First-principles data

crystal & space group & case & method & remark & result \\
\hline
Ca2Ta2O7 (calcium tantalum oxide) & Fd-3m, #227 & - & hybrid DFT (HSE06) & - & lattice thermal conductivity along a at 300 K by the Boltzmann equation in HSE06 3.02 W/(m K); lattice thermal conductivity along b at 300 K by the Boltzmann equation in HSE06 3.02 W/(m K); lattice thermal conductivity along c at 300 K by the Boltzmann equation in HSE06 3.02 W/(m K); free path beyond which half of the heat is carried at 300 K by the Boltzmann equation in HSE06 10.7 nm; mean lattice thermal conductivity with one isotope of each element at 300 K by the Boltzmann equation in HSE06 3.04 W/(m K); share of the heat-carrying phonons' scattering that is by four-phonon collisions at 300 K by the Boltzmann equation in HSE06 20.1 % \\
CsBiO2 (cesium bismuth oxide) & C2/c, #15 & - & Boltzmann equation in r²SCAN & - & share of the lattice thermal conductivity that is tunnelling between modes at 300 K by the Boltzmann equation in r2SCAN 10.27 %; ratio of the best direction's lattice thermal conductivity to the worst's at 300 K by the Boltzmann equation in r2SCAN 3.99; lattice thermal conductivity in r2SCAN at 300 K in the worst direction 0.581 W/(m K); mean width of the phonons, as a share of their frequency, at 300 K by the Boltzmann equation in r2SCAN 4.72 %; mean lattice thermal conductivity at 300 K by the Boltzmann equation in r2SCAN 1.35 W/(m K) \\
Bi4Se2S & R-3m & - & r²SCAN+D4 & - & volume 30.2 Å³ per atom \\
Ca3UO6 (calcium uranium oxide) & R-3, #148 & - & DFT (r2SCAN) & - & strongest infrared line 508 cm⁻¹; strength of the strongest infrared line 2573 km/mol per formula unit; strength per volume of all the infrared lines 49.60 km/mol per Å³; share of the strongest infrared line in the strength of all 34 %; highest vibration at Γ, without the longitudinal shift 728 cm⁻¹ \\
Sc3ZrN3 & C2/m & (31-2) surface & DFT (r2SCAN) & - & work function 2.76 eV \\
GaAlTe3 & Cc & temperature: 300 & DFT-PBEsol & - & lattice thermal conductivity in its best direction at 300 K by the Boltzmann equation in PBEsol 2.88 W/(m K); mean lattice thermal conductivity with one isotope of each element at 300 K by the Boltzmann equation in PBEsol 2.40 W/(m K); share of the heat-carrying phonons' scattering that is by four-phonon collisions at 300 K by the Boltzmann equation in PBEsol 16.2 %; free path beyond which half of the heat is carried at 300 K by the Boltzmann equation in PBEsol 50.4 nm; lattice thermal conductivity along a at 300 K by the Boltzmann equation in PBEsol 2.47 W/(m K); lattice thermal conductivity along b at 300 K by the Boltzmann equation in PBEsol 1.76 W/(m K) \\
Al2AsP & R3m & - & r²SCAN's bands fitted to HSE06's (with spin-orbit coupling) & - & band gap of the bands used, in HSE06 with spin-orbit coupling 1.96 eV \\
NiPt3O6 (nickel platinum oxide) & Pbam, #55 & - & r²SCAN+U & - & volume 11.1 Å³ per atom \\
In2Mo3O12 & Pbcn & - & hybrid DFT (HSE06) & - & calculated band gap 5.63 eV \\
Cu3PS4 & Pmn21, #31 & - & DFT (r2SCAN) & - & energy of formation -0.38 eV per atom \\
Ba2Sn3O8 (barium tin oxide) & C2/m, #12 & - & PBE0 & - & calculated band gap 4.64 eV \\
TlFeF6 (thallium iron fluoride) & R-3, #148 & - & hybrid DFT (HSE06) & - & energy of formation -2.26 eV per atom \\
Ga4GeSb2Te & I-4, #82 & start: r²SCAN, carriers: holes & G0W0@r²SCAN & - & hole mass by G0W0, in the lightest direction 0.27 mₑ; hole mass by G0W0, in the heaviest direction 0.37 mₑ; assured density-of-states mass of the holes by G0W0 0.27 mₑ; complexity factor of the holes by G0W0 0.9; assured complexity factor of the holes by G0W0 0.9 \\
intermetallic Ta5Mn3 & P4/mmm, #123 & - & DFT (r2SCAN) & - & density 14.67 g/cm³; energy above competing phases 13 meV/atom; cohesive energy 6.23 eV/atom; states at Fermi level 0.30 per eV per atom \\
SrNH & Pnma & - & hybrid DFT (HSE06) & - & calculated least direct gap 3.14 eV \\
NiAsO3 & P1 & - & r²SCAN+U & - & energy of formation -1.34 eV per atom \\
Ba2P2Se6 & P21/c & (011) surface & r²SCAN+rVV10 & - & surface energy 0.33 J/m² \\
V3TcB4 (vanadium technetium boride) & Pmm2, #25 & - & r²SCAN with the coupling to phonons & - & Sommerfeld coefficient γ in r2SCAN, with any correction for spin-orbit coupling 11.63 mJ/(mol K²) \\
sigma-Ni2P2O7 & P21/c, #14 & - & hybrid DFT (HSE06) & - & highest vibration at Γ, without the longitudinal shift, in HSE06 1236 cm⁻¹; strength of the strongest infrared line in HSE06 2104 km/mol per formula unit; strength per volume of all the infrared lines in HSE06 75.83 km/mol per Å³; share of the strongest infrared line in the strength of all, in HSE06 24 %; frequency of the strongest infrared line in HSE06 1078 cm⁻¹ \\
Al2GeTe & I-42d, #122 & - & Boltzmann equation in r²SCAN & - & mean lattice thermal conductivity at 300 K by the Boltzmann equation in r2SCAN 22.35 W/(m K); lattice thermal conductivity in its worst direction at 300 K by the Boltzmann equation in r2SCAN 21.46 W/(m K); ratio of the best direction's lattice thermal conductivity to the worst's at 300 K by the Boltzmann equation in r2SCAN 1.06; mean width of the phonons, as a share of their frequency, at 300 K by the Boltzmann equation in r2SCAN 0.72 %; share of the lattice thermal conductivity that is tunnelling between modes at 300 K by the Boltzmann equation in r2SCAN 0.68 % \\
intermetallic ScPb & P4/mmm, #123 & - & DFT (r2SCAN) & the magnetic order is undecided & net moment 0.35 μB per atom \\
AgVS2 (silver vanadium sulfide) & P63/mmc, #194 & - & DFT (r2SCAN) & - & calculated band gap 0.00 eV \\
orthorhombic CaNbO3 & - & - & DFT (r2SCAN) & - & least plasma energy over polarisations 3.88 eV; ratio of the second-greatest to the greatest of the three principal plasma energies 0.95; share of sunlight that a flat surface absorbs 48 %; transmittance of daylight through a film 10 nm thick 96 %; plasmonic quality −ε1/ε2 at 633 nm 0.96; reflectance at 633 nm 42 % \\
Ti6VO12 & P1 & - & r²SCAN+U & - & density 4.54 g/cm³; energy above competing phases 35 meV/atom \\
Nb2AlC MAX phase & P63/mmc & - & DFT (r2SCAN) & - & resistivity at 300 K of a square wire 8 nm wide in r2SCAN, with any correction for spin-orbit coupling 20.6 μΩ cm; Drude lifetime of the electrons at 300 K in r2SCAN, with any correction for spin-orbit coupling 13.3 fs; phonon-limited resistivity at 77 K by Ziman's formula in r2SCAN, with any correction for spin-orbit coupling 1.57 μΩ cm; plasma energy in r2SCAN, with any correction for spin-orbit coupling 4.76 eV; rise of the phonon-limited resistivity with temperature at 300 K in r2SCAN, with any correction for spin-orbit coupling 0.425 % per K; ratio of the highest to the lowest resistivity by direction in r2SCAN, with any correction for spin-orbit coupling 5.05 \\
BaRu4Sb12 (barium ruthenium antimonide) & Im-3, #204 & - & DFT (r2SCAN) & - & density 8.04 g/cm³; energy above competing phases -25 meV/atom; cohesive energy 3.77 eV/atom; states at Fermi level 0.38 per eV per atom \\
CuZn3InS5 (copper zinc indium sulfide) & P1, #1 & - & strained cells' levels (r²SCAN, without spin-orbit coupling) & - & electrons' deformation potential 5.6 eV \\
Ca3Sc4O9 (calcium scandium oxide) & R32, #155 & - & DFT (r2SCAN) & - & net moment 0.00 μB per atom \\
ScHf3Co8 & R3m & - & DFT (r2SCAN) & - & volume 13.6 Å³ per atom \\
SiS2 & P21/c & - & vdW-DF-cx & - & calculated band gap 2.89 eV \\
CdAsP & C2, #5 & temperature: 300, mass of: As, mass: 165.7 & Boltzmann equation in r²SCAN+rVV10, with As's mass set to 165.7 & - & share of the lattice thermal conductivity that is tunnelling between modes at 300 K by the Boltzmann equation in r2SCAN, with one element's mass changed 1.00 %; share of the heat-carrying phonons' scattering that is by four-phonon collisions at 300 K by the Boltzmann equation in r2SCAN, with one element's mass changed 9.0 %; free path beyond which half of the heat is carried at 300 K by the Boltzmann equation in r2SCAN, with one element's mass changed 62.4 nm; lattice thermal conductivity along a at 300 K by the Boltzmann equation in r2SCAN, with one element's mass changed 5.20 W/(m K); lattice thermal conductivity along b at 300 K by the Boltzmann equation in r2SCAN, with one element's mass changed 2.99 W/(m K); lattice thermal conductivity along c at 300 K by the Boltzmann equation in r2SCAN, with one element's mass changed 3.51 W/(m K) \\
Ag2BeSnTe4 (silver beryllium tin telluride) & I-42m, #121 & - & DFT (r2SCAN) & - & free path beyond which half of the heat is carried at 300 K by the Boltzmann equation in r2SCAN 63.8 nm; share of the heat-carrying phonons' scattering that is by four-phonon collisions at 300 K by the Boltzmann equation in r2SCAN 22.7 % \\